Simulation summary

the reaction SiHI* → SiI* + H* on Si-terminated MnP-type RhSi(011) (axes b < a < c) by RPBE//rev-vdW-DF2 (remark: not checked against measurements) => surface reaction energy ΔE, each adsorbate in its own cell -0.13 eV
reaction Ir(CH2CHCHCH2)(Cp)* + O* → Ir(cyclo[CCHCHCHCH])(CH2CHCHCH2)* + OH* on Ir(211) by r²SCAN+rVV10//rev-vdW-DF2 (remark: this method puts whole depositions too far uphill) => surface reaction energy ΔE, each adsorbate in its own cell -1.70 eV
reaction AlCpI* → Al(Cp)* + I* on Al/Co-terminated CoAl(110) by rev-vdW-DF2 (remark: this method puts whole depositions too far uphill) => surface reaction energy ΔE, each adsorbate in its own cell -0.31 eV
the reaction CH3CH(CH3)NCHCNCH(CH3)CH3* → CH3CH(CH3)NCHC* + CH3CH(CH3)N* on Si-terminated CoSi2(111) by rev-vdW-DF2 (remark: not checked against measurements) => surface reaction energy ΔE, each adsorbate in its own cell 0.50 eV
amorphous SiO2 with 4.1 OH per nm², reaction Ru(C6H6)(chd) → Ru(C6H6)* + chd (with further changes of bonds; Ru(C6H6)(chd) = (benzene)(1,3-cyclohexadiene)ruthenium), 1.45 nm² cell by ωB97M-V//r²SCAN+rVV10 (remark: not checked against measurements; one patch of a glass that a learned potential made; the slab has a lower form) => ΔE_rxn (separated reactants → separated products, surface annealed) 0.85 eV
the reaction CH3NH* → CH2NH* + H* on Si-terminated IrSi(011) (axes b < a < c) by RPBE//rev-vdW-DF2 (remark: not checked against measurements) => surface reaction energy ΔE, each adsorbate in its own cell 0.72 eV
the reaction SiClF2* → SiClF* + F* on Si-terminated NiSi2(111) by r²SCAN+rVV10//rev-vdW-DF2 (remark: not checked against measurements) => surface reaction energy ΔE, each adsorbate in its own cell 0.37 eV
reaction MoH2Cp2* + O* → MoH2(Cp)* + cyclo[CH(O)CHCHCHCH]* on Mo(110) by rev-vdW-DF2 (remark: this method puts whole depositions too far uphill) => surface reaction energy ΔE, each adsorbate in its own cell -0.31 eV
reaction H2O* + Cl* → HCl* + OH* on Rh(111) precovered with 6.0 Cl per nm², lateral cell area: 1.01 nm² by RPBE//rev-vdW-DF2 (remark: not checked against measurements) => surface reaction energy ΔE, each adsorbate in its own cell 1.26 eV
Si(001)-(2×1):H with a single As atom directly beneath the reaction site, reaction H* + H* → H2(g) (recombinative desorption) at the two atoms of one dimer (Si-H and Si-H), lateral cell area of 2.36 nm² by HSE06-D3(BJ)//r²SCAN+rVV10 (remark: not checked against measurements; its electronic state is in doubt) => energy change of reaction, final state = separated products 1.22 eV, energy of reaction to the adsorbed products (desorption not included) 1.16 eV, desorption energy of the volatile product 0.06 eV
surface reaction C5H4(C2H5)* → cyclo[C(CH2CH3)CCHCHCH]* + H* on the (10-15) facet of Ru by r²SCAN+rVV10//rev-vdW-DF2 (remark: not checked against measurements) => surface reaction energy ΔE, each adsorbate in its own cell -0.42 eV
decomposition of adsorbed Al(C2H5)Cl to adsorbed AlCl and adsorbed C2H5 on Al/Ir-terminated IrAl(110) by optB88-vdW//rev-vdW-DF2 (remark: this method puts whole depositions too far uphill) => surface reaction energy ΔE, each adsorbate in its own cell -0.12 eV
β-Si3N4(0001) with surface group densities of 6.0 nm⁻² (OH) and 6.0 nm⁻² (NH), reaction Ru(tmm)(CO)3 → Ru(tmm)(CO)2* + CO (Ru(tmm)(CO)3 = tricarbonyl(trimethylenemethane)ruthenium) at a full inhibitor layer of (dimethylamino)trimethylsilane (bound by SiMe3(NMe2) + H* → SiC3H9* + C2H7N; 2.0 per nm²), slab cell with a surface area of 1.50 nm² by rev-vdW-DF2//r²SCAN+rVV10 (remark: not checked against measurements; the slab has a lower form) => final-state energy with products adsorbed, relative to reactants at infinite separation 2.34 eV, reaction energy from the separated reactants to the separated products 2.35 eV
decomposition of adsorbed COOH to adsorbed CO and adsorbed OH on Al/Ni-terminated NiAl(110) by rev-vdW-DF2 (remark: not checked against measurements) => surface reaction energy ΔE, each adsorbate in its own cell -0.62 eV
reaction Ti(cyclo[CCHCHCHCH])(N(CH3)2)3* → Ti(N(CH3)2)3* + cyclo[CCHCHCHCH]* on Si-terminated C49-TiSi2(021) (axes a < c < b) by rev-vdW-DF2 (remark: this method puts whole depositions too far uphill) => surface reaction energy ΔE, each adsorbate in its own cell -0.38 eV
amorphous HfAl2O5, reaction Hf-O + H2O → Hf-OH + H-O of one molecule with one Hf-O bond, lowest found in a search over such bonds by r²SCAN on r²SCAN+rVV10 geometries (remark: the same calculation in r2SCAN+rVV10 missed its lab check on reaction energies; a learned potential made the glass; the search is unsure in glasses with a metal; the attacked bond doesn't fully break) => overall reaction energy from the free gas molecule and guest-free glass to the product (negative if downhill) -1.20 eV
amorphous Al2O3 with 7.2 OH per nm², reaction [C5H7O2]* + MoOCl4 → Cl* + [C5H7O2]MoOCl3* at a full inhibitor layer of acetylacetone (enol) (bound by Hacac + OH* → C5H7O2* + H2O; 3.6 per nm²), 1.11 nm² cell by optB88-vdW//r²SCAN+rVV10 (remark: not checked against measurements; a product has no bond to the surface, and might desorb; one patch of a glass that a learned potential made; the slab has a lower form) => final-state energy with products adsorbed, relative to reactants at infinite separation -1.29 eV
amorphous Si28B6P4O75 (BPSG, 3 B : 2 P : 14 Si), reaction P-O + HF → P-F + H-O of one molecule with one P-O bond, one representative 1.56 Å P–O bond in a 151° P–O–Si linkage, with 4 O ligands on the attacked P and 1 P and 1 Si on the leaving O by PBE0-D3(BJ) on r²SCAN+rVV10 geometries (remark: the same calculation in r2SCAN+rVV10 missed its lab check on reaction energies; the glass is a bond-switching model) => overall reaction energy from the free gas molecule and guest-free glass to the product (negative if downhill) -0.30 eV
bare W(110) surface, reaction HfCp(NMe2)3 → C11H22HfN3* + H* (by C-H scission; HfCp(NMe2)3 = (cyclopentadienyl)tris(dimethylamido)hafnium) at a full inhibitor layer of thiophene (bound by thiophene → C4H4S*; 2.7 per nm²), less one molecule per cell,, slab cell with a surface area of 1.48 nm² by rev-vdW-DF2//r²SCAN+rVV10 (remark: not checked against measurements) => final-state energy with products adsorbed, relative to reactants at infinite separation -1.75 eV
conversion of Al(CH3CH(CH2)CH3)3* and RhCl(CO)2* into Al(CH3CH(CH2)CH3)3Cl* and Rh(CO)2* on aluminum/rhodium-terminated RhAl(110) by r²SCAN+rVV10//rev-vdW-DF2 (remark: this method puts whole depositions too far uphill) => surface reaction energy ΔE, each adsorbate in its own cell -0.32 eV
the reaction Ta(N(CH3)2)5(NH)* → Ta(N(CH3)2)5* + NH* on N-terminated ε-TaN(10-11) by r²SCAN+rVV10//rev-vdW-DF2 (remark: this method puts whole depositions too far uphill) => surface reaction energy ΔE, each adsorbate in its own cell -0.64 eV
bilayer-stepped 4H-SiC(0001), otherwise H-saturated, reaction Br* + H* → HBr(g) (recombinative desorption) at two neighbouring atoms of a step's edge (C-Br and C-H), lateral cell area of 2.62 nm² by HSE06-D3(BJ)//r²SCAN+rVV10 (remark: not checked against measurements) => energy change of reaction, final state = separated products 3.42 eV
SiIN(C(CH3)(NCH3))(CH3)* + I* formation from SiI2N(C(CH3)(NCH3))(CH3)* on (100)-oriented, nickel-terminated δ-Ni2Si (axes chosen so that b < a < c) by RPBE//rev-vdW-DF2 (remark: not checked against measurements; an adsorbate has partly split) => surface reaction energy ΔE, each adsorbate in its own cell -0.98 eV
elementary step SiFI3* + * → SiI3* + F* on NbSi2(10-12) with Si termination by optB88-vdW//rev-vdW-DF2 (remark: not checked against measurements) => surface reaction energy ΔE, each adsorbate in its own cell -0.86 eV
bare Cu(111) surface, reaction SiMe2(nOct)(NMe2) → C12H28NSi* + H* (by C-H scission; SiMe2(nOct)(NMe2) = (dimethylamino)dimethyl(octyl)silane), slab cell with a surface area of 1.48 nm² by RPBE//r²SCAN+rVV10 (remark: not checked against measurements) => annealed-surface reaction energy, separated reactants to adsorbed products 2.15 eV
surface reaction SiI3OC(CH3)(CHC(CH3)(O))(ads) → acac(ads) + SiI3(ads) on CsCl-type RuSi(110) with Ru/Si termination, acac: acetylacetonate by optB88-vdW//rev-vdW-DF2 (remark: not checked against measurements; a lower, chelated state may have been missed) => surface reaction energy ΔE, each adsorbate in its own cell -1.06 eV
elementary step MoO2Cl2* + SiCl3* → MoO2Cl* + SiCl4* on Si-terminated tetragonal MoSi2(112) by r²SCAN+rVV10//rev-vdW-DF2 (remark: this method puts whole depositions too far uphill; the surface itself rearranges) => surface reaction energy ΔE, each adsorbate in its own cell 0.26 eV
OSG network (SiCOH) of composition Si27C18O45H54 with 1.5 silicon atoms per CH3 group, reaction Si-CH3 + NH3 → Si-NH2 + CH4 of one molecule with one Si-CH3 bond, scission of one 1.83 Å bond chosen for its low-lying transition state, with 3 O and 1 C around the attacked silicon and 3 H and 1 Si around the leaving carbon, whose other bonds lie 110°, 110° and 113° from it by rev-vdW-DF2 on r²SCAN+rVV10 geometries (remark: the same calculation in r2SCAN+rVV10 missed its lab check on reaction energies; the glass is a bond-switching model) => energy of reaction (referenced to the free gas and pristine glass, with the byproduct desorbed to the gas phase, negative when favorable) -0.67 eV
reaction of surface-bound MoO2(NH2)Br with one hydrogen adatom that leaves MoO2(NH2) and HBr adsorbed on the Mo/N-terminated (001) face of beta-phase Mo2N by RPBE//rev-vdW-DF2 (remark: this method puts whole depositions too far uphill) => surface reaction energy ΔE, each adsorbate in its own cell 2.22 eV
Si(111), with one H on each top Si atom, etch step (*Si)Si(OH)3 + OH(g) → *Si• + Si(OH)4(g) (OH• breaking the last Si-Si back bond; once the site has reacted with 2 H2O), 1.15 nm² cell by RPBE//r²SCAN+rVV10 (remark: not checked against measurements) => reaction energy from the separated reactants to the separated products -4.10 eV
elementary step AlCl2F* + * → AlCl2* + F* on Al3Ti(110) with Al termination by rev-vdW-DF2 (remark: this method puts whole depositions too far uphill) => surface reaction energy ΔE, each adsorbate in its own cell 0.44 eV
CH3CH(CH)NC(CH3)O* → CH3CH(C)NC(CH3)O* + H* on Co(0001) by r²SCAN+rVV10//rev-vdW-DF2 (remark: not checked against measurements) => surface reaction energy ΔE, each adsorbate in its own cell 0.07 eV